{"formula": "zinc-blende boron arsenide", "case": "substitutional Ca on the B site", "xc": "HSE06", "distance from the Ca atom to its nearest neighbour, As (charge +1) [Å]": 2.45, "displacement of the Ca atom from the lattice site (charge +1) [Å]": 0.94, "distance from the Ca atom to its nearest neighbour, As (charge 0) [Å]": 2.48, "displacement of the Ca atom from the lattice site (charge 0) [Å]": 0.92, "distance from the Ca atom to its nearest neighbour, As (charge -1) [Å]": 2.45, "displacement of the Ca atom from the lattice site (charge -1) [Å]": 0.85}